Simulation summary

Formula  Space group  Theory  Result
3C-Ag(111) on hexagonal vanadium aluminum carbide (0001)  -  r2SCAN+rVV10  interface separation energy 3.57 J m-2; shortest nearest-neighbor distance across the interface 2.83 Å; work function of Ag minus that of V2AlC -0.425 eV
HfRu2PtIn2  P4/mmm  a learned potential, on a structure that the potential relaxed and DFT didn't  V_MLIP (MLIP-relaxed geometry, not DFT-relaxed) 16.64 A^3/atom; E_f (MLIP energy and geometry, not DFT-relaxed) -0.514 eV/atom; MLIP energy above competing phases (MLIP-relaxed structure, no DFT relaxation) 38 meV atom⁻¹
SrCdSbF  P4/nmm, no. 129  r2SCAN+rVV10  calculated density 6.08 g cm⁻³; decomposition energy (negative if stable) 16 meV atom⁻¹; E_coh 3.73 eV/atom
CuBC4N4  P-43m, no. 215  DFT (r2SCAN)  enthalpy of formation 0.2 eV/atom